First-principles data

bare Co(0001), ordered monolayer of the sulfonic acid C12H26O3S (R-SO3H → RSO3* + ½ H2, R = dodecyl), 4.76 molecules per nm², 1 per cell by optB88-vdW on rev-vdW-DF2 geometries (remark: this kind of calculation missed its lab check; such changes were mostly too negative; noisy by about 0.05 eV) → overlayer-induced change in work function ΔW -0.74 eV
pristine (110) facet of W, ordered monolayer of the phosphonic acid C12H24F3O3P (R-PO(OH)2 → RPO3H* + ½ H2, R = 12,12,12-trifluorododecyl), molecules packed at 3.54 per nm², 1 to a cell by r2SCAN+rVV10 on rev-vdW-DF2 geometries (remark: this kind of calculation missed its lab check; such changes were mostly too negative) → overlayer-induced change in work function ΔW -1.51 eV
pristine (111) facet of Cu, ordered monolayer of the carboxylic acid C13H26O2 (R-COOH → RCOO* + ½ H2, R = dodecyl), molecules packed at 4.55 per nm², 1 to a cell by rev-vdW-DF2 (remark: this kind of calculation missed its lab check; such changes were mostly too negative) → overlayer-induced change in work function ΔW -1.07 eV
pristine (0001) facet of Ru, ordered monolayer of the thiol C12H10S (R-SH → RS* + ½ H2, R = biphenyl-4-yl), molecules packed at 3.17 per nm², 1 to a cell by optB88-vdW on rev-vdW-DF2 geometries (remark: this kind of calculation missed its lab check; such changes were mostly too negative; noisy by about 0.05 eV) → overlayer-induced change in work function ΔW -1.44 eV
α-quartz SiO2(0001) with 9.7 geminal silanols per nm², ordered monolayer of the silanetriol C12H25F3O3Si (O-H* + R-Si(OH)3 → O-Si(OH)2R* + H2O, R = 12,12,12-trifluorododecyl), 4.87 molecules per nm², 1 per cell by BEEF-vdW on rev-vdW-DF2 geometries (remark: this kind of calculation missed its lab check; such changes were mostly too negative; the silanes aren't cross-linked; includes a rearrangement of the surface) → vacuum level shift ΔE_vac on coating, excluding band bending 0.40 eV
pristine (110) facet of Ta, ordered monolayer of the carboxylic acid C13H26O2 (R-COOH → RCOO* + ½ H2, R = dodecyl), molecules packed at 3.72 per nm², 2 to a cell by optB88-vdW on rev-vdW-DF2 geometries (remark: this kind of calculation missed its lab check; such changes were mostly too negative; noisy by about 0.05 eV; a carboxylate has bent over, and binds through its carbon too) → overlayer-induced change in work function ΔW -1.32 eV
clean Cu2O(111) surface, ordered monolayer of the carboxylic acid C9H18O2 (R-COOH → RCOO* + H*, R = octyl, H* on a surface anion), molecules packed at 3.23 per nm², 1 to a cell by r2SCAN+rVV10 on rev-vdW-DF2 geometries (remark: this kind of calculation missed its lab check; such changes were mostly too negative; a non-stoichiometric surface may be more stable; protons moved, so the layer isn't quite the equation's product; includes a rearrangement of the surface) → vacuum level shift ΔE_vac on coating, excluding band bending -1.47 eV
bare m-WO3(001) surface, ordered monolayer of the thiol C6H6S (R-SH → RS* + H*, R = phenyl, H* on a surface anion), molecules packed at 3.69 per nm², 2 to a cell by optB88-vdW on rev-vdW-DF2 geometries (remark: this kind of calculation missed its lab check; such changes were mostly too negative; protons moved, so the layer isn't quite the equation's product) → vacuum level shift ΔE_vac on coating, excluding band bending -1.82 eV